With optB88-vdW//rev-vdW-DF2, we obtain for HCOO adsorbed on Mo(321) with an F precoverage of 10.8 nm⁻² (1.11 nm² cell) (remark: the same calculation in rev-vdW-DF2 missed its lab check on clean surfaces) an E_form (ref. H2O(g), CH4(g), H2(g)) of 0.87 eV and a coverage-induced change in adsorption energy from the clean surface (positive if weaker) of 1.46 eV.